DFT results

Task: estimate the one-shot HSE06 on r²SCAN+rVV10 orbitals and geometries result for a T-phase (P42/nmc) ZrO$_2$ (100) film with 8 layers of metal ions and vacuum on both sides (1 adsorbed H$_2$O per face per 37 Å² surface unit cell, indices based on a 3.6 × 3.6 × 5.2 Å unit cell) (remark: not checked against measurements; it may have no barrier to the lower form; only metastable).
Answer: energy relative to the bulk monoclinic (P21/c) phase and free H2O at 0 K 294.5 meV per cation

Q: What does r²SCAN on r²SCAN+rVV10 geometries give for a free-standing (001) film of 6 cation layers cut from monoclinic (P21/c) Hf0.5Zr0.5O2 (Hf and Zr in alternate planes, with 3 H2O taken up on each face per 27 Å² cell) (remark: not checked against measurements)?
A: The energy relative to the bulk monoclinic (P21/c) phase and free H2O at 0 K is -126.6 meV per cation and the energy of the crystal that it was cut from relative to the bulk monoclinic (P21/c) phase is 0.3 meV per cation.

Task: estimate the PBEsol on r²SCAN+rVV10 geometries result for an unsupported 8-cation-layer (110) slab cleaved from ferroelectric o-HfO$_2$ (Pca21) (polar axis [001], H$_2$O-covered surfaces (3 H$_2$O/36 Å² each)) (remark: not checked against measurements).
Answer: energy relative to the bulk monoclinic (P21/c) phase and free H2O at 0 K -61.0 meV per cation and energy of the crystal that it was cut from relative to the bulk monoclinic (P21/c) phase 60.0 meV per cation